Calculated properties

rhombohedral Ni₃Fe (space group R3̄m), uniaxially strained by -3.6% along [0001], zero transverse strain by DFT-PBE => average DOS within approximately ±0.2 eV of the Fermi level 1.198 states/eV per atom, mean Fermi speed 2.692 10⁵ m/s, spin polarization near the Fermi level -60.99 %, maximum site-projected spin moment 2.373 μ_B; vs observed: unstrained Ni3Fe (phase not stated): ordered moment 2.91 μB (for Fe)
RbTlTe2 (space group P63/mmc) by DFT-PBEsol (remark: doubtful) => average DOS within approximately ±0.2 eV of the Fermi level 0.313 states/eV per atom
tetragonal InNaO (space group P4/mmm) by DFT-PBE => average DOS within approximately ±0.2 eV of the Fermi level 0.223 states/eV per atom
cubic Sr₂BiFeO₆ (space group Fm3̄m) by AM05 (remark: not the ground state) => average DOS within approximately ±0.2 eV of the Fermi level 0.328 states/eV per atom, spin polarization near the Fermi level -89.03 %, maximum site-projected spin moment 2.458 μ_B
Li2CuGe (space group F-43m) by PBE+D3 => average DOS within approximately ±0.2 eV of the Fermi level 0.252 states/eV per atom, mean Fermi speed 9.484 10⁵ m/s, intraband plasma frequency ωp (isotropic average) 6.982 eV, mean ρ0 × λ over crystal directions 9.802 10⁻¹⁶ Ω m²
tetragonal GeGa₂Te₄ (space group I4̄m2) by DFT-PBEsol => average DOS within approximately ±0.2 eV of the Fermi level 0.540 states/eV per atom
trigonal NbWS₂Te₂ (space group P3m1), under uniaxial strain of -1.5% in the [112̄0] direction by PBE+D3(BJ) => average DOS within approximately ±0.2 eV of the Fermi level 0.664 states/eV per atom, strain energy Es 2.463 meV atom⁻¹, σ (uniaxial, tension positive) -2.289 GPa
Hf3Zr2C5 (space group R-3m), +2% uniaxial strain along [0001], other dimensions held by DFT-PBE => average DOS within approximately ±0.2 eV of the Fermi level 0.143 states/eV per atom, strain energy Es 7.295 meV atom⁻¹, σ (uniaxial, tension positive) 9.196 GPa
Ti3V2CN4 (space group R3m), at 3 GPa by DFT-PBEsol => average DOS within approximately ±0.2 eV of the Fermi level 0.481 states/eV per atom
orthorhombic TiVSi₄ (space group F222), -2% equibiaxial strain in (100) by AM05 => average DOS within approximately ±0.2 eV of the Fermi level 0.295 states/eV per atom
cubic Sc₃NbN₄ (space group Pm3̄m) by DFT-r2SCAN => average DOS within approximately ±0.2 eV of the Fermi level 0.198 states/eV per atom, GH 184.7 GPa, VRH Young's modulus 442.7 GPa, elastic tensor component C11 509.1 GPa, elastic tensor component C12 112.7 GPa, elastic tensor component C44 176.2 GPa
9R Li (space group R-3m) by DFT (LDA) => average DOS within approximately ±0.2 eV of the Fermi level 0.502 states/eV per atom, mean Fermi speed 7.567 10⁵ m/s